Computed values

1. Co₅Rh₂(11-20) slab in R-3m, rhombohedral, 5.1 Å thick layer: DFT (r2SCAN) E_vac − EF 4.34 eV